DFT results

Task: estimate the revPBE0 result for BaZnO2 in R-3m.
Answer: theoretical band gap 4.68 eV

Q: What does HSE06 give for Ga2Al2PAs3 in Amm2 (on the lattice of Ga2Al2PSb3)?
A: The theoretical smallest direct gap is 0.763 eV.

Task: estimate the r2SCAN result for In5Ga in C2/m.
Answer: volume 25.0 Å³/atom

Q: What does r2SCAN give for Rb3VO4 in P-43m?
A: The volume is 22.6 Å³/atom.

Task: estimate the BEEF-vdW result for MoZnAl2 in I4/mmm.
Answer: theoretical band gap 0.00 eV

Task: estimate the r2SCAN result for Cu2MnSiS3Te in Cm (remark: not the ground state; without LO-TO splitting).
Answer: highest zone-center phonon 478 cm-1

Q: What does HSE06 give for NbTi2Mo in Fm-3m?
A: The density of states within about 0.2 eV of the Fermi level is 1.548 states/eV per atom and the mean Fermi velocity is 4.509 10⁵ m/s.

Q: What does PET-OMAD-S (machine-learned potential) give for ZrVC in C2/m?
A: The shear modulus (Hill average) is 76.05 GPa, the Young's modulus (Hill average) is 196.2 GPa, the Poisson's ratio (Hill average) is 0.290, the longitudinal speed of sound in a polycrystal is 6.395 km/s, the transverse speed of sound in a polycrystal is 3.479 km/s and the elastic Debye temperature is 484.3 K.

Task: estimate the vdW-DF2 result for SnGe5Si2 in Cmm2.
Answer: density of states within about 0.2 eV of the Fermi level 0.062 states/eV per atom

Task: estimate the r2SCAN+SOC result for TiNb2CN2 in P-3m1.
Answer: formation energy -1.26 eV/atom

Task: estimate the PBEsol result for SrLaAgS3 in C2/m.
Answer: elastic Debye temperature 268.1 K

Task: estimate the PBEsol result for ScZrRuFe in F-43m.
Answer: density of states within about 0.2 eV of the Fermi level 0.765 states/eV per atom and mean Fermi velocity 3.946 10⁵ m/s

Task: estimate the SevenNet-l3i5 (machine-learned potential) result for SrIr2Zn in R-3m (remark: without LO-TO splitting).
Answer: highest zone-center phonon 259 cm-1

Task: estimate the MACE-MPA-0 (machine-learned potential) result for SrMgHgN2 in I4mm.
Answer: formation energy -0.16 eV/atom

Q: What does HSE06 give for RbCsPtC2 in P3m1?
A: The density is 5.145 g/cm³, the mean distance to the nearest neighbour is 2.209 Å, the lattice constant a is 5.586 Å, the lattice constant c is 5.224 Å and the mean distance from the Cs site to its 12 nearest neighbours is 3.622 Å.

Task: estimate the PET-OMAD-S (machine-learned potential) result for AgPt3 in Pmmm (remark: without LO-TO splitting).
Answer: highest zone-center phonon 194 cm-1